Simulation summary

1. WCuSi (space group C2/m, #12): r2SCAN meta-GGA volume 13 Å³/atom
2. CuNbO₂(CO₃) (space group Pccn, #56): r2SCAN+rVV10 calculated band gap 0.5 eV
3. K₄CaCr₃F₁₂ (space group R-3, #148): r2SCAN+rVV10 density 3.26 g/cm³, energy above competing phases 91 meV/atom, cohesive energy 4.50 eV/atom
4. Ba3Pb4Ge2 (space group P-3m1): r2SCAN meta-GGA (remark: with spin-orbit coupling) energy above competing phases 54 meV/atom
5. MgB₃N₃Se (space group P-1, #2): r2SCAN meta-GGA formation energy -1.4 eV/atom
6. MnAlSi2 (space group P21/m): r2SCAN meta-GGA density 3.71 g/cm³, energy above competing phases 59 meV/atom, cohesive energy 4.22 eV/atom, states at Fermi level 0.24 per eV per atom
7. bismuth(III) selenide (Bi₂Se₃) (space group P2₁/m, #11): HSE06 hybrid DFT calculated least direct gap 1.46 eV [experiment: Bi2Se3 (tetradymite, R-3m): band gap 0.27 eV (298 K)]
8. Sc2Pd3PtGa2 (space group P3m1): r2SCAN meta-GGA formation energy -0.9 eV/atom
9. Ba₂NbMoO₆ (space group Fm-3m, #225), transition: Néel: HSE06 fit to orders Curie-Weiss temperature by the fit to orders in HSE06 -741 K
10. Cu₄WO₅ (space group P4₂nm, #102): r2SCAN meta-GGA magnetic moment 0.0 μB/atom
11. Ca₄P₂Se (space group Pnma, #62): r2SCAN meta-GGA density 2.62 g/cm³, energy above competing phases 41 meV/atom, cohesive energy 4.09 eV/atom
12. SrCuF₄ (space group I4/mcm, #140): r2SCAN meta-GGA shear modulus 28 GPa, Young's modulus 74 GPa
13. ZnSeBr₄ (space group I-4, #82): r2SCAN meta-GGA density 4.23 g/cm³, energy above competing phases 86 meV/atom, cohesive energy 2.06 eV/atom
14. AlMo₃N₅ (space group Cmcm, #63): r2SCAN meta-GGA density 7.05 g/cm³, energy above competing phases 48 meV/atom, cohesive energy 5.69 eV/atom, states at Fermi level 0.07 per eV per atom
15. MnFe5B3 (space group P-1): r2SCAN meta-GGA magnetic moment 1.6 μB/atom
16. VMoF₈ (space group C2/m, #12): r2SCAN+U+rVV10 volume 15 Å³/atom
17. beta-KBiSe₂: r2SCAN+rVV10 density 5.63 g/cm³, cohesive energy 3.15 eV/atom
18. Y2BeSi3 (space group P6/mmm): r2SCAN meta-GGA bulk modulus 100 GPa
19. gallium antimonate (GaSbO₄) (space group I4₁/a, #88): HSE06 hybrid DFT calculated band gap 2.7 eV
20. Bi₂RuO₇ (space group P1, #1): r2SCAN+rVV10 largest atomic moment 0.73 μB, magnetisation 0.00 T, size of the spin polarisation at Fermi level 0.00 %
21. BaSrTiF₆ (space group Pbcn, #60): r2SCAN+U (remark: the magnetic order is undecided) largest atomic moment 1.38 μB, magnetisation 0.16 T, lead of parallel spins over the best other order 0.0 meV per magnetic atom
22. Mg₄BeSi₅F₃₀ (space group R-3, #148): r2SCAN meta-GGA density 3.18 g/cm³, energy above competing phases 26 meV/atom, cohesive energy 5.06 eV/atom
23. Co₂CrOsO₆ (space group R-3, #148): r2SCAN+U largest atomic moment 2.49 μB, magnetisation 0.68 T, lead of parallel spins over the best other order -127 meV per magnetic atom
24. CsVF₃ (space group P6₃/mmc, #194): HSE06 hybrid DFT calculated least direct gap 3.99 eV